DFT results

## scission of surface-bound P2 to 2 surface-bound P atoms on the Al/Sc termination of Al3Sc(111)
RPBE//rev-vdW-DF2 results
activation barrier relative to the adsorbed reactant: 0.46 eV

## H2(ads) → 2 H(ads) on Rh(111) with 7.9 preadsorbed H atoms per nm², 1.01 nm² cell
rev-vdW-DF2 results
remark: this method missed its lab check on clean surfaces' barriers
activation barrier relative to the adsorbed reactant: 0.02 eV
reverse barrier referenced to the products adsorbed separately: 0.56 eV
energy of the activated complex relative to the reactant in the gas phase: -0.38 eV
ΔE_a,app (covered − clean), with gas-phase reference states: 0.07 eV

## SiI3OC(CH3)(CHC(CH3)(O))* → acac* + SiI3* on the Si-terminated IrSi(011) surface (b < a < c), acac: acetylacetonate
optB88-vdW//rev-vdW-DF2 results
remark: the same calculation in rev-vdW-DF2 missed its lab check; a lower, chelated state may have been missed; only an estimate, as no saddle converged; further bonds break past the saddle
activation barrier relative to the adsorbed reactant: 0.82 eV

## CH3NHCHCH2* → CH3NHCCH2* + H* on Co/Si-terminated CoSi(100)
optB88-vdW//rev-vdW-DF2 results
remark: the same calculation in rev-vdW-DF2 missed its lab check
activation barrier relative to the adsorbed reactant: 0.91 eV
energy of the activated complex relative to the reactant in the gas phase: -0.85 eV

## Cl atom transfer from adsorbed SiHCl2 to the Si-terminated C54-TiSi2(111) surface, leaving SiHCl*
optB88-vdW//rev-vdW-DF2 results
remark: the same calculation in rev-vdW-DF2 missed its lab check
activation barrier relative to the adsorbed reactant: 0.18 eV

## the reaction Ru(acac)2(CO)2* → Ru(CH3C(O)CHC(CH2)O)(acac)(CO)2* + H* on Ru(0001) precovered with 12.6 Si per nm², 1.59 nm² cell, acac: acetylacetonate
rev-vdW-DF2 results
remark: this method missed its lab check on clean surfaces' barriers; the surface itself rearranges; an adsorbed state may be short-lived; the layer has a lower arrangement that the search missed; the barrier may be far too high, as the path may not begin at the reactant's lowest pose; the layer rearranges into a lower form than its reference; the search may have missed a lower arrangement of the layer; only an estimate, as no saddle converged
activation barrier relative to the adsorbed reactant: 0.63 eV

## surface reaction AlHCl2_ads → AlHCl_ads + Cl_ads on single-crystal Cu(111)
r2SCAN+rVV10//rev-vdW-DF2 results
remark: the same calculation in rev-vdW-DF2 missed its lab check
activation barrier relative to the adsorbed reactant: 0.27 eV
energy of the activated complex relative to the reactant in the gas phase: -1.60 eV

## decomposition of surface-bound SiClCH3 to SiCH3* and Cl* on Ru/Si-terminated CsCl-type RuSi (110)
optB88-vdW//rev-vdW-DF2 results
remark: the same calculation in rev-vdW-DF2 missed its lab check; the top lies below the separated reactants or products
activation barrier relative to the adsorbed reactant: 0.51 eV

## surface reaction H2O_ads → OH_ads + H_ads on single-crystal Ir(111)
rev-vdW-DF2 results
remark: this method missed its lab check
activation barrier relative to the adsorbed reactant: 0.79 eV
energy of the activated complex relative to the reactant in the gas phase: 0.26 eV

## splitting of chemisorbed PF3 into adsorbed PF2 and a fluorine adatom on Al-terminated RuAl(100)
rev-vdW-DF2 results
remark: this method missed its lab check; an adsorbate has partly split; the saddle has no imaginary mode on a rigid slab
activation barrier relative to the adsorbed reactant: 0.01 eV

## reaction Ti(HN(CH3)2)(N(CH3)2)N* → Ti(N(CH3)2)N* + HN(CH3)2* on N/Ti-terminated TiN(100)
rev-vdW-DF2 results
remark: this method missed its lab check
activation barrier relative to the adsorbed reactant: 1.06 eV

## AlClI* → AlCl* + I* on Al/Ni-terminated NiAl(110)
RPBE//rev-vdW-DF2 results
activation barrier relative to the adsorbed reactant: 0.38 eV

## surface reaction CH3NC(CH3)(O)NCH3_ads → CH3NC(CH3)(O)NCH2_ads + H_ads on single-crystal Co(0001)
optB88-vdW//rev-vdW-DF2 results
remark: the same calculation in rev-vdW-DF2 missed its lab check
activation barrier relative to the adsorbed reactant: 0.64 eV

## the reaction AlH2F* → AlH2* + F* on Al-terminated γ-TiAl(110)
rev-vdW-DF2 results
remark: this method missed its lab check; a bond is so stretched that an adsorbate may be little more than its pieces
activation barrier relative to the adsorbed reactant: 0.61 eV

## the reaction Al(C2H5)F2* → Al(C2H5)F* + F* on Al-terminated Al3Ti(110)
optB88-vdW//rev-vdW-DF2 results
remark: the same calculation in rev-vdW-DF2 missed its lab check
activation barrier relative to the adsorbed reactant: 0.60 eV
energy of the activated complex relative to the reactant in the gas phase: -1.35 eV

## splitting of chemisorbed CH2 into adsorbed CH and a hydrogen adatom on Si-terminated Mo3Si(110)
r2SCAN+rVV10//rev-vdW-DF2 results
remark: the same calculation in rev-vdW-DF2 missed its lab check
activation barrier relative to the adsorbed reactant: 0.58 eV

## surface reaction CH2C(O)CC(CH)O_ads → CH2C(O)CC(C)O_ads + H_ads on single-crystal Mo(110)
RPBE//rev-vdW-DF2 results
activation barrier relative to the adsorbed reactant: 0.81 eV

## the reaction Ni(Me-amd)2* → Ni(Me-amd)* + Me-amd* on Ni/Si-terminated NiSi(111), Me-amd: N,N'-dimethylacetamidinate
RPBE//rev-vdW-DF2 results
activation barrier relative to the adsorbed reactant: 0.15 eV
energy of the activated complex relative to the reactant in the gas phase: -2.20 eV

## reaction Rh(CH3CH(CH2)CH3)(PF3)2* → Rh(CH3C(CH2)CH3)(PF3)2* + H* on Al/Rh-terminated RhAl(110)
optB88-vdW//rev-vdW-DF2 results
remark: the same calculation in rev-vdW-DF2 missed its lab check; further bonds break past the saddle
activation barrier relative to the adsorbed reactant: 0.54 eV

## formation of MoO(NH2)* and H2O* from MoO(H2O)(NH2)* on the Mo/N-terminated (001) facet of β-phase Mo2N
rev-vdW-DF2 results
remark: this method missed its lab check; the saddle is mainly another motion than the bond's breaking
activation barrier relative to the adsorbed reactant: 0.36 eV

## reaction AlH(N(CH3)2)2* → Al(N(CH3)2)2* + H* on Al-terminated θ-CuAl2(001)
rev-vdW-DF2 results
remark: this method missed its lab check
activation barrier relative to the adsorbed reactant: 0.83 eV
energy of the activated complex relative to the reactant in the gas phase: -1.84 eV

## Ta(NH2)I4*-to-Ta(HI)(NH)I3* step on an ε-TaN(10-11) slab terminated by N atoms
optB88-vdW//rev-vdW-DF2 results
remark: the same calculation in rev-vdW-DF2 missed its lab check; the barrier may be far too high, as the path may not begin at the reactant's lowest pose; only an estimate, as no saddle converged; a reactant or product has no intact minimum
activation barrier relative to the adsorbed reactant: 3.20 eV

## the reaction Co(tmeda)Cl* → CoCl* + tmeda* on Si-terminated CoSi2(111), tmeda: tetramethylethylenediamine
RPBE//rev-vdW-DF2 results
remark: only an estimate, as no saddle converged
activation barrier relative to the adsorbed reactant: 0.13 eV

## the reaction HI* → H* + I* on Al/Co-terminated CoAl(110)
optB88-vdW//rev-vdW-DF2 results
remark: the same calculation in rev-vdW-DF2 missed its lab check; the saddle is mainly another motion than the bond's breaking
activation barrier relative to the adsorbed reactant: 0.04 eV
energy of the activated complex relative to the reactant in the gas phase: -0.59 eV